Computed values

Task: estimate the r2SCAN result for Sn₆CdCaS₈ (No. 111) (remark: doubtful).
Answer: directionally averaged hole effective mass (harmonic mean) 0.594 mₑ

Q: What does GLLB-SC give for ordered Zn₀.₅Hg₀.₅S₀.₅Se₀.₅ (No. 156) (under 1.5 GPa)?
A: The directionally averaged hole effective mass (harmonic mean) is 0.223 mₑ.

Task: estimate the WC result for zinc-blende InP (F-43m).
Answer: directionally averaged hole effective mass (harmonic mean) 0.106 mₑ
Experimentally, it has a hole mass of 0.64 m_e.

Task: estimate the TASK result for HgCd₂SeTe₂ (No. 119).
Answer: directionally averaged hole effective mass (harmonic mean) 0.200 mₑ

Task: estimate the PBE result for Nb₂Pd₃Se₈ (No. 55) (biaxially strained by -3.6% in the (010) plane) (remark: doubtful: the gap is so narrow that the bands may be inverted).
Answer: directionally averaged hole effective mass (harmonic mean) 0.979 mₑ

Q: What does LDA give for Zr3Ti2O10 (C2/m)?
A: The directionally averaged hole effective mass (harmonic mean) is 0.962 mₑ.

Q: What does PBEsol give for a sheet of MnI2 (+1% uniaxial strain along a shortest lattice vector)?
A: The directionally averaged hole effective mass (harmonic mean) is 0.583 mₑ, the maximum spin magnetic moment on a single atom is 4.299 μB, the energy relative to the unstrained structure is 0.417 meV/atom and the uniaxial stress (tension positive) is 0.301 N/m.

Task: estimate the r2SCAN result for Al₂ZnO₄ spinel ((001) plane strained biaxially by +2.4%, remaining dimensions unchanged) (remark: doubtful).
Answer: directionally averaged hole effective mass (harmonic mean) 0.929 mₑ

Task: estimate the rev-vdW-DF2 result for ordered Mo₀.₇₅W₀.₂₅Te₂ (No. 44) (biaxially strained by -1% in the (010) plane).
Answer: directionally averaged hole effective mass (harmonic mean) 0.661 mₑ, energy relative to the unstrained structure 2.550 meV/atom and mean in-plane normal stress in the tension-positive convention -1.569 GPa

Q: What does PBE+D3(BJ) give for ordered GaSe₀.₈₇₅S₀.₁₂₅ (No. 156) (biaxially strained by -2.4% in the (0001) plane)?
A: The directionally averaged hole effective mass (harmonic mean) is 0.297 mₑ and the mean in-plane normal stress in the tension-positive convention is -3.010 GPa.

Task: estimate the PBEsol result for Cu2InAlO4 (C2/m) (+1% biaxial strain in the (010) plane, other dimensions held) (remark: doubtful).
Answer: directionally averaged hole effective mass (harmonic mean) 3.247 mₑ

Q: What does PBE give for Ti₃Si₃N₈ (No. 166)?
A: The directionally averaged hole effective mass (harmonic mean) is 0.699 mₑ.

Q: What does revPBE give for ordered BeZnSe₀.₅S₀.₅Te (No. 156)?
A: The directionally averaged hole effective mass (harmonic mean) is 0.313 mₑ.

Task: estimate the PBE result for M'-TaYO₄ (No. 13) (biaxially strained by -1.6% in the (001) plane).
Answer: directionally averaged hole effective mass (harmonic mean) 1.880 mₑ, energy relative to the unstrained structure 5.245 meV/atom and mean in-plane normal stress in the tension-positive convention -4.095 GPa

Q: What does r2SCAN give for a nanosheet of MoSeTe (isotropic in-plane strain of +3.6%)?
A: The directionally averaged hole effective mass (harmonic mean) is 2.625 mₑ, the energy relative to the unstrained structure is 30.94 meV/atom and the average in-plane stress σ2D (+ tensile, − compressive) is 3.886 N/m.

Q: What does r2SCAN give for SnWO5 (Pm) (remark: doubtful)?
A: The directionally averaged hole effective mass (harmonic mean) is 2.100 mₑ.